First-principles data

- C10H14O4Pt (space group P-1), at 3 GPa: HSE06 hybrid DFT mean electron mass 1.71 electron masses